Simulation summary

amorphous InGaZnO4 (cooled at 3 K/ps), H atom (of a hydroxyl; nearest O at 1.032 and 1.50 Å; its O has Zn at 1.90 Å (which has 4 O), Zn at 1.95 Å (4 O), Zn at 2.03 Å (5 O)) at interstitial H (charge +1; as a hydroxyl; nearest metals Zn at 2.3 Å, Zn at 2.4 Å, Zn at 2.5 Å, Ga at 2.6 Å and In at 2.9 Å) | r2SCAN meta-GGA (remark: such values missed their lab check, which had only other elements; a learned potential made the glass; includes a lasting rearrangement of the glass) | quadrupole coupling C_Q of ²H 0.128 MHz | field-gradient asymmetry η 0.07
a-InZnO (In:Zn = 2:1), H atom (neighbours In at 1.95 Å (which has 5 O), In at 2.05 Å (5 O); nearest O at 2.38 and 2.48 Å) at an O vacancy holding one H (charge -1; as H on metal; the missing O was bonded to 4 In; nearest metals In at 2.0 Å, In at 2.2 Å, In at 2.3 Å, In at 2.6 Å and Zn at 3.5 Å) | LAK on r2SCAN geometries (remark: such values missed their lab check, which had only other elements; a learned potential made the glass; it may ionize in a larger cell; metals trap two of the electrons, and in HSE06 such forms are almost never as stable as charge +1) | quadrupole coupling C_Q of ²H 0.042 MHz | field-gradient asymmetry η 0.23
a-InZnO (In:Zn = 5:1), H atom (neighbours Zn at 1.69 Å (which has 3 O), In at 1.98 Å (5 O); nearest O at 2.57 and 2.60 Å) at interstitial H (charge -1; as H on metal; nearest metals Zn at 1.7 Å, In at 2.0 Å, Zn at 2.5 Å, Zn at 3.2 Å and In at 3.3 Å) | r2SCAN meta-GGA (remark: such values missed their lab check, which had only other elements; a learned potential made the glass; usually not the lowest form at this charge) | quadrupole coupling C_Q of ²H 0.036 MHz | field-gradient asymmetry η 0.84
amorphous Ga-Zn oxide (Ga:Zn = 1:1), H atom (of a hydroxyl; nearest O at 0.974 and 1.95 Å; its O has Zn at 2.06 Å (which has 5 O), Zn at 2.08 Å (4 O), Ga at 2.09 Å (5 O)) at interstitial H (charge -1; as a hydroxyl; nearest metals Zn at 2.5 Å, Ga at 2.6 Å, Ga at 2.6 Å, Zn at 2.7 Å and Zn at 2.9 Å) | LAK on r2SCAN geometries (remark: such values missed their lab check, which had only other elements; a learned potential made the glass; metals trap two of the electrons) | quadrupole coupling C_Q of ²H 0.267 MHz | field-gradient asymmetry η 0.06
amorphous Ga-Zn oxide (Ga:Zn = 5:1), H atom (neighbours Ga at 1.60 Å (which has 3 O); nearest O at 2.41 and 2.46 Å) at an O vacancy holding one H (charge -1; as H on metal; the missing O was bonded to 3 Ga; nearest metals Ga at 1.5 Å, Ga at 1.5 Å, Ga at 1.8 Å, Ga at 3.3 Å and Ga at 3.5 Å) | r2SCAN meta-GGA (remark: such values missed their lab check, which had only other elements; a learned potential made the glass; metals trap two of the electrons) | quadrupole coupling C_Q of ²H 0.072 MHz | field-gradient asymmetry η 0.14
a-GaZnO (Ga:Zn = 1:2), H atom (neighbours Ga at 1.67 Å (which has 4 O), Zn at 1.97 Å (3 O); nearest O at 2.65 and 2.73 Å) at an O vacancy holding one H (charge +1; as H on metal; the missing O was bonded to 1 Ga and 3 Zn; nearest metals Ga at 1.9 Å, Zn at 2.0 Å, Zn at 2.5 Å, Zn at 2.6 Å and Zn at 3.5 Å) | r2SCAN meta-GGA (remark: such values missed their lab check, which had only other elements; a learned potential made the glass) | quadrupole coupling C_Q of ²H 0.059 MHz | field-gradient asymmetry η 0.13
a-InGaZnO (In:Ga:Zn = 1:1:2), H atom (neighbours Zn at 1.76 Å (which has 3 O), In at 2.02 Å (5 O), In at 2.37 Å (5 O); nearest O at 2.66 and 2.77 Å) at an O vacancy holding two H (charge +2; as one H on metal and a hydroxyl; the missing O was bonded to 2 In and 2 Zn; nearest metals Zn at 1.9 Å, In at 2.2 Å, In at 2.5 Å, Zn at 2.6 Å and Ga at 3.3 Å) | r2SCAN meta-GGA (remark: such values missed their lab check, which had only other elements; a learned potential made the glass) | quadrupole coupling C_Q of ²H 0.038 MHz | field-gradient asymmetry η 0.17
a-InGaZnO (In:Ga:Zn = 1:4:1), H atom (of a hydroxyl; nearest O at 0.974 and 2.60 Å; its O has Ga at 2.08 Å (which has 5 O), Ga at 2.12 Å (5 O), In at 2.28 Å (3 O)) at interstitial H (charge -1; as a hydroxyl; nearest metals Ga at 2.4 Å, Ga at 2.5 Å, In at 2.5 Å, Ga at 3.3 Å and Ga at 3.5 Å) | LAK on r2SCAN geometries (remark: such values missed their lab check, which had only other elements; a learned potential made the glass; the structure isn't a minimum in HSE06; metals trap two of the electrons, and in HSE06 such forms are almost never as stable as charge +1; includes a lasting rearrangement of the glass) | quadrupole coupling C_Q of ²H 0.280 MHz | field-gradient asymmetry η 0.04
amorphous In-Ga oxide (In:Ga = 1:5), H atom (neighbours Ga at 1.54 Å (which has 3 O), Ga at 1.93 Å (4 O); nearest O at 2.29 and 2.46 Å) at an O vacancy holding one H (charge -1; as H on metal; the missing O was bonded to 3 Ga; nearest metals Ga at 1.7 Å, Ga at 1.8 Å, Ga at 2.2 Å, In at 3.2 Å and Ga at 3.4 Å) | HSE06 on r2SCAN geometries (remark: such values missed their lab check, which had only other elements; a learned potential made the glass; metals trap two of the electrons, and in HSE06 such forms are almost never as stable as charge +1) | quadrupole coupling C_Q of ²H 0.103 MHz | field-gradient asymmetry η 0.17
Ga2O3 (amorphous), H atom (of a hydroxyl; nearest O at 1.003 and 1.61 Å; its O has Ga at 1.85 Å (which has 5 O), Ga at 2.01 Å (6 O)) at interstitial H (charge -1; as a hydroxyl; nearest metals Ga at 2.4 Å, Ga at 2.5 Å, Ga at 2.7 Å, Ga at 3.3 Å and Ga at 3.3 Å) | HSE06 on r2SCAN geometries (remark: such values missed their lab check, which had only other elements; a learned potential made the glass; metals trap two of the electrons; includes a lasting rearrangement of the glass) | quadrupole coupling C_Q of ²H 0.180 MHz | field-gradient asymmetry η 0.13
a-InGaZnO (In:Ga:Zn = 4:1:1), H atom (of a hydroxyl; nearest O at 1.025 and 1.43 Å; its O has In at 2.04 Å (which has 6 O), In at 2.10 Å (6 O)) at interstitial H (charge -1; as a hydroxyl; nearest metals Zn at 2.5 Å, In at 2.5 Å, In at 2.7 Å, In at 2.8 Å and In at 3.0 Å) | LAK on r2SCAN geometries (remark: such values missed their lab check, which had only other elements; a learned potential made the glass; metals trap two of the electrons, and in HSE06 such forms are almost never as stable as charge +1; includes a lasting rearrangement of the glass) | quadrupole coupling C_Q of ²H 0.134 MHz | field-gradient asymmetry η 0.09
a-InGaZnO (In:Ga:Zn = 3:1:1), H atom (neighbours Zn at 1.76 Å (which has 3 O), In at 1.91 Å (5 O), In at 2.01 Å (5 O); nearest O at 2.49 and 2.57 Å) at an O vacancy with one H 3.6 Å away (charge -1; as H on metal; the missing O was bonded to 2 In and 1 Zn; the metals nearest to the vacant site are In at 1.6 Å, In at 2.1 Å, In at 2.2 Å, Zn at 2.6 Å and Zn at 3.1 Å) | HSE06 on r2SCAN geometries (remark: such values missed their lab check, which had only other elements; a learned potential made the glass; it may ionize in a larger cell; metals trap two of the electrons, and in HSE06 such forms are almost never as stable as charge +1) | quadrupole coupling C_Q of ²H -0.050 MHz | field-gradient asymmetry η 0.10